Computed values

the mean of r²SCAN and BEEF-vdW predicts that O adsorbed on an Ir/Rh/Ir(111) sandwich structure strained by +1% has a O adsorption energy at 1/4 ML of -1.76 eV, a change in work function at 1/4 ML of 0.15 eV and an energy of swapping the top two layers under oxygen of -0.18 eV/atom.